Computed values

- monoclinic Nb4Zn (space group C2/m): r2SCAN principal EFG component V_zz at the Zn site 3.41 ×10²¹ V/m², EFG asymmetry parameter η at the Zn site 0.59, unsigned quadrupole coupling constant (QCC) of Zn 10.1 MHz, max. NQR freq. (Zn) 2.85 MHz
- orthorhombic Nb3Ni2Pt3 (space group Immm): r2SCAN interband part of Im ε(ω) at a photon energy of 0.5 eV 85, interband part of Im ε(ω) at a photon energy of 0.75 eV 52, interband part of Im ε(ω) at a photon energy of 1 eV 50, interband part of Im ε(ω) at a photon energy of 1.25 eV 41, interband part of Im ε(ω) at a photon energy of 1.5 eV 36, interband part of Im ε(ω) at a photon energy of 2 eV 33
- orthorhombic Ti2PdPt3 (space group Cmmm): r2SCAN electronic DOS at the Fermi energy 0.54 per eV per atom
- monoclinic CuMgMn3O8 (space group C2/m): HSE06 size of the largest magnetic moment inside any manganese atomic sphere 2.72 Bohr magnetons, size of the largest magnetic moment inside any copper atomic sphere 0.76 Bohr magnetons
- tetragonal Pt9AgIn2 (space group P4/mmm): r2SCAN d_NN(Pt–Ag) 2.81 Å, shortest Pt–Pt distance 2.81 Å, d_NN(Pt–In) 2.82 Å
- tetragonal PtCuAu (space group I4mm): r2SCAN avg. Bader charge (Pt) -0.27 e, avg. Bader charge (Cu) 0.41 e, avg. Bader charge (Au) -0.13 e
- tetragonal Zr2Cu2Au (space group P4/mbm): r2SCAN V/N 17 Å3/atom
- monoclinic C16H19NO2 (space group P2_1): r2SCAN+rVV10 mean atoms-in-molecules (AIM) basin volume for C 9.4 Å³, mean atoms-in-molecules (AIM) basin volume for H 6.7 Å³, mean atoms-in-molecules (AIM) basin volume for O 16.3 Å³, mean atoms-in-molecules (AIM) basin volume for N 10.7 Å³